Calculated properties

formula & theory & smallest Nb-F interatomic distance, central atom to ligand [Å] & d_max(Nb-F), center to ligand [Å] & interatomic distance between the central niobium atom and the chlorine atom of the ligand [Å] & q_IAO of the central Nb [e] & net atomic charge of the central niobium atom by Bader partitioning [e] \\
\hline
gaseous NbF4Cl & PBE0-D3(BJ) & 1.832 & 1.861 & 2.256 & 2.02 & 2.98 \\